DFT results

DFT (r2SCAN) run on Cu₃Cr [Pm3̄m, no. 221] (remark: not the ground state) finished: calculated band gap = 0.00 eV
rVV10 run on C₂N₂Se [Cmce, no. 64] finished: calculated band gap = 3.41 eV
DFT (PBEsol) run on TiWAlC [P-6m2], +0.5% uniaxial strain along [1-100] finished: calculated band gap = 0.00 eV
hybrid DFT (HSE06) run on Cs₃SO₄H [P4̄3m, no. 215], +2% axial strain in the [111] direction finished: calculated band gap = 3.87 eV
MVS run on FePd₂Ni [P4/mmm, no. 123], (001) biaxial strain, ε = +2% finished: calculated band gap = 0.00 eV
hybrid DFT (HSE06) run on PdZrBa₂O₆ [Fm3̄m, no. 225] finished: calculated band gap = 2.88 eV
PBEsol+DMFT run on Ir₃Fe [Pm3̄m, no. 221], +0.75% axial strain in the [110] direction finished: calculated band gap = 0.00 eV
PBE0 run on FeBaSeO₆ [C2, no. 5], +−+− spin arrangement finished: calculated band gap = 4.12 eV
DFT (r2SCAN) run on RhCoAs₂ [Pmc2₁, no. 26] finished: calculated band gap = 0.00 eV
SCAN+rVV10 run on Zn₂Ni₂SrBaGe₄ [C222, no. 21], P = 8 GPa finished: calculated band gap = 0.00 eV
sX-LDA run on Zn2PtO4 [Imma], Imma order with 46% unlike pairs finished: calculated band gap = 1.45 eV
hybrid DFT (HSE06) run on A15 IrNb₃, under biaxial strain of +2.4% in the (111) plane, other dimensions fixed finished: calculated band gap = 0.00 eV [experimental value: unstrained IrNb3 (A15, Pm-3n): band gap 0 eV (a metal, no gap)]